{"formula": "monoclinic ordered LiTa0.5Nb0.5O3", "sg": "C2", "case": "under uniaxial strain of -1% in the [001] direction", "xc": "DFT-PBEsol", "calculated smallest direct gap [eV]": 3.746}
{"formula": "Ru3Cu", "sg": "P-6m2", "xc": "DFT-r2SCAN", "remark": "doubtful: it includes the strain energy of another functional's geometry", "formation energy [eV per atom]": 0.12}